compound, system, method, remark, nuclear quadrupole coupling constant C_Q of ¹⁷O [MHz]
low-density a-InGaZnO4 model with ρ = 5.53 g·cm⁻³, "O atom (bonded to 2 Ga and 1 Zn; 2.86 Å from the defect) at an O vacancy holding one H (charge +1; as H on metal; the missing O was bonded to 1 Ga and 2 Zn; nearest metals Ga at 1.7 Å, Zn at 1.8 Å, Zn at 2.4 Å, Zn at 3.3 Å and Zn at 3.4 Å)", LAK on r²SCAN geometries, such values missed their lab check; a learned potential made the glass, 5.10